Q: What does PET-MAD-S 1.6 (machine-learned potential) give for Cs5Sr2As3 in I4/mmm (+0.75% biaxial strain in the (100) plane)?
A: The energy relative to the unstrained cell is 0.508 meV/atom and the mean in-plane stress, positive in tension is 0.247 GPa.

Task: estimate the PET-OMAD-S (machine-learned potential) result for CuPt-type InAlP2 (-4.5% biaxial strain parallel to (0001)).
Answer: energy relative to the unstrained cell 45.85 meV/atom and mean in-plane stress, positive in tension -7.589 GPa

Task: estimate the PBEsol result for CdZn5S3Se3 in No. 156.
Answer: mean electron mass 0.11 electron masses

Task: estimate the PBE result for Li6NBr3 in No. 87 (uniaxially strained by -4.5% along [100]) (remark: doubtful).
Answer: hole mass (harmonic mean over directions) 2.302 m_e

Task: estimate the AM05 result for HgCd3S3Se in No. 156.
Answer: theoretical band gap 0.31 eV

Task: estimate the CHGNet 0.3.0 (machine-learned potential) result for Si2CGe in No. 8 (remark: doubtful: it relaxed to a cell whose proportions differ from the given one's by over 8%).
Answer: volume 14.8 Å³ per atom

Q: What does PBE give for PdNiGeSi in Pmc21?
A: The density of states within about 0.2 eV of the Fermi level is 0.284 states/eV per atom.

Task: estimate the PBE result for a nanosheet of WS2 (both in-plane lattice constants changed by +2%).
Answer: theoretical band gap 1.36 eV

Q: What does HSE06 give for Sr3Ti2RuO9 in No. 123 (remark: doubtful: the run may have ended in a false, metastable or unconverged electronic or spin state)?
A: The net moment is 0.01 μB per atom.

Q: What does PET-OMAD-S (machine-learned potential) give for Au8S in No. 71 (Imm2 starting structure)?
A: The energy of formation is 0.25 eV per atom.

Q: What does LDA give for AlB3N4 in No. 115 (+1.5% biaxial strain parallel to (110))?
A: The mean electron mass is 0.48 electron masses.

Q: What does MACE-MPA-0 (machine-learned potential) give for Cd6As3P in No. 166?
A: The energy of formation is 0.08 eV per atom.